DFT results

Formula  Space group  Functional  Volume [Å^3/atom]
rock salt tin monophosphide  Fm3̄m  r²SCAN  21.4
MgAl2B4  Immm  GGA-PBEsol  9.6
ScOCl  Cmcm  r²SCAN  20.4
Tl3InBrCl3  R3m  r2SCAN+rVV10  28.1
RbGaTe2  I4/mcm  r2SCAN+rVV10  33.5
K₃TlF₄  Pm3̄m  DFT-LDA  18.0
Sb₂PoTe₂  P3̄m1  r2SCAN+D4  34.5
CaPt₂Ge₂  I4/mmm  r²SCAN  19.0
Nb₂CuC MAX phase  -  r²SCAN  14.0
Ti₂CN  R3̄m  r²SCAN  9.8
PdGeS₃  C2/m  HSE  26.5
NaAu₃Te₂  R3̄m  r²SCAN  32.2
Zr₂NCl₂  P3̄m1  r2SCAN+rVV10  17.9
Y3Si2C2  Cmmm  r²SCAN  18.7
SrGa₂N₂  R3̄m  r²SCAN  14.4
LaScO₂S  Amm2  r²SCAN  17.3